Compound, Symmetry, Functional, Result
PbPdTeO6, #163, r2SCAN meta-GGA, average partial charge on lead by Bader partitioning 1.59 e; average partial charge on palladium by Bader partitioning 1.52 e; average partial charge on tellurium by Bader partitioning 3.35 e; average partial charge on oxygen by Bader partitioning -1.08 e
La12Co6Au, #204, r2SCAN meta-GGA, average partial charge on lanthanum by Bader partitioning 0.85 e; average partial charge on cobalt by Bader partitioning -1.31 e; average partial charge on gold by Bader partitioning -1.81 e
La5As4N, #79, r2SCAN+rVV10, average partial charge on lanthanum by Bader partitioning 1.68 e; average partial charge on arsenic by Bader partitioning -1.66 e; average partial charge on nitrogen by Bader partitioning -1.78 e
(NH4)2CO3·H2O, #62, r2SCAN+rVV10, average partial charge on carbon by Bader partitioning 2.34 e; average partial charge on hydrogen by Bader partitioning 0.53 e; average partial charge on oxygen by Bader partitioning -1.29 e; average partial charge on nitrogen by Bader partitioning -1.25 e
TlVAsI6, P312, r2SCAN+U+rVV10, average partial charge on thallium by Bader partitioning 0.61 e; average partial charge on vanadium by Bader partitioning 1.23 e; average partial charge on arsenic by Bader partitioning 0.66 e; average partial charge on iodine by Bader partitioning -0.42 e
lithium zinc fluorosulphate, #62, r2SCAN meta-GGA, average partial charge on lithium by Bader partitioning 0.92 e; average partial charge on zinc by Bader partitioning 1.50 e; average partial charge on sulfur by Bader partitioning 4.12 e; average partial charge on oxygen by Bader partitioning -1.43 e; average partial charge on fluorine by Bader partitioning -0.81 e
C11H10AgF3N6O3S, #2, r2SCAN+rVV10, average partial charge on fluorine by Bader partitioning -0.68 e
Bi2Sb2Po3Se3, #160, r2SCAN+rVV10, average partial charge on bismuth by Bader partitioning 0.93 e; average partial charge on antimony by Bader partitioning 0.57 e; average partial charge on polonium by Bader partitioning -0.22 e; average partial charge on selenium by Bader partitioning -0.78 e
BaSrCuSi3, Fmmm, r2SCAN meta-GGA, average partial charge on barium by Bader partitioning 1.20 e; average partial charge on strontium by Bader partitioning 1.40 e; average partial charge on copper by Bader partitioning -0.46 e; average partial charge on silicon by Bader partitioning -0.71 e
Ag7Au2In2, #12, r2SCAN meta-GGA, average partial charge on silver by Bader partitioning -0.02 e; average partial charge on gold by Bader partitioning -0.50 e; average partial charge on indium by Bader partitioning 0.55 e
TaNb14Pd, #65, r2SCAN meta-GGA, average partial charge on tantalum by Bader partitioning -0.11 e; average partial charge on niobium by Bader partitioning 0.10 e; average partial charge on palladium by Bader partitioning -1.34 e
RbGeSbO5, Pna21, r2SCAN meta-GGA, average partial charge on rubidium by Bader partitioning 0.89 e; average partial charge on germanium by Bader partitioning 2.49 e; average partial charge on antimony by Bader partitioning 3.14 e; average partial charge on oxygen by Bader partitioning -1.30 e
PbNiMo2O8, #164, r2SCAN+U, average partial charge on lead by Bader partitioning 1.55 e; average partial charge on nickel by Bader partitioning 1.47 e; average partial charge on molybdenum by Bader partitioning 2.75 e; average partial charge on oxygen by Bader partitioning -1.07 e
C8H14NO7V, #2, r2SCAN+rVV10, average partial charge on nitrogen by Bader partitioning -1.06 e; average partial charge on hydrogen by Bader partitioning 0.09 e; average partial charge on vanadium by Bader partitioning 2.27 e; average partial charge on carbon by Bader partitioning 0.68 e; average partial charge on oxygen by Bader partitioning -1.13 e
SrYGa3, Cmcm, r2SCAN meta-GGA, average partial charge on strontium by Bader partitioning 1.26 e; average partial charge on yttrium by Bader partitioning 1.67 e; average partial charge on gallium by Bader partitioning -0.98 e
Mg3Cu4Al2, #12, r2SCAN meta-GGA, average partial charge on magnesium by Bader partitioning 1.56 e; average partial charge on copper by Bader partitioning -1.69 e; average partial charge on aluminum by Bader partitioning 1.04 e
KPaSe4, Cmme, r2SCAN+rVV10, average partial charge on potassium by Bader partitioning 0.82 e; average partial charge on protactinium by Bader partitioning 2.12 e; average partial charge on selenium by Bader partitioning -0.74 e
Y3Rh8Cu, R3m, r2SCAN meta-GGA, average partial charge on yttrium by Bader partitioning 1.72 e; average partial charge on rhodium by Bader partitioning -0.66 e; average partial charge on copper by Bader partitioning 0.09 e
EuIrIn4, #51, r2SCAN meta-GGA, average partial charge on europium by Bader partitioning 1.27 e; average partial charge on iridium by Bader partitioning -1.43 e; average partial charge on indium by Bader partitioning 0.04 e
Co3ZnAl2, P4/mmm, r2SCAN meta-GGA, average partial charge on cobalt by Bader partitioning -1.40 e; average partial charge on zinc by Bader partitioning 0.15 e; average partial charge on aluminum by Bader partitioning 2.03 e
AgInSn2, #160, r2SCAN meta-GGA, average partial charge on silver by Bader partitioning -0.32 e; average partial charge on indium by Bader partitioning 0.19 e; average partial charge on tin by Bader partitioning 0.07 e
Mg2Ni2Zn, Immm, r2SCAN meta-GGA, average partial charge on magnesium by Bader partitioning 1.55 e; average partial charge on nickel by Bader partitioning -1.36 e; average partial charge on zinc by Bader partitioning -0.38 e
Y4BiAs2Te, #10, r2SCAN+rVV10, average partial charge on yttrium by Bader partitioning 1.75 e; average partial charge on bismuth by Bader partitioning -1.67 e; average partial charge on arsenic by Bader partitioning -1.95 e; average partial charge on tellurium by Bader partitioning -1.44 e
Ca4Au3As, #139, r2SCAN meta-GGA, average partial charge on calcium by Bader partitioning 1.40 e; average partial charge on gold by Bader partitioning -1.32 e; average partial charge on arsenic by Bader partitioning -1.65 e
Zr8Fe3Cu, C222, r2SCAN meta-GGA, average partial charge on zirconium by Bader partitioning 0.74 e; average partial charge on iron by Bader partitioning -1.48 e; average partial charge on copper by Bader partitioning -1.47 e
trinickel aluminide, #194, r2SCAN meta-GGA, average partial charge on nickel by Bader partitioning -0.68 e; average partial charge on aluminum by Bader partitioning 2.03 e
Mg16RhAl12, #160, r2SCAN meta-GGA, average partial charge on magnesium by Bader partitioning 1.40 e; average partial charge on rhodium by Bader partitioning -2.61 e; average partial charge on aluminum by Bader partitioning -1.65 e
Pd2CuAg, #166, r2SCAN meta-GGA, average partial charge on palladium by Bader partitioning -0.18 e; average partial charge on copper by Bader partitioning 0.25 e; average partial charge on silver by Bader partitioning 0.11 e
KLi2LaCl6, R3, r2SCAN+rVV10, average partial charge on potassium by Bader partitioning 0.87 e; average partial charge on lithium by Bader partitioning 0.91 e; average partial charge on lanthanum by Bader partitioning 2.13 e; average partial charge on chlorine by Bader partitioning -0.80 e
LaPd2Al10, #69, r2SCAN meta-GGA, average partial charge on lanthanum by Bader partitioning 1.27 e; average partial charge on palladium by Bader partitioning -2.18 e; average partial charge on aluminum by Bader partitioning 0.31 e
C8H8Cl4N4Zn, #63, r2SCAN+rVV10, average partial charge on zinc by Bader partitioning 1.16 e; average partial charge on carbon by Bader partitioning 0.53 e; average partial charge on nitrogen by Bader partitioning -1.35 e; average partial charge on hydrogen by Bader partitioning 0.35 e; average partial charge on chlorine by Bader partitioning -0.70 e
LaIr4Se8, #166, r2SCAN meta-GGA, average partial charge on lanthanum by Bader partitioning 1.81 e; average partial charge on iridium by Bader partitioning 0.25 e; average partial charge on selenium by Bader partitioning -0.35 e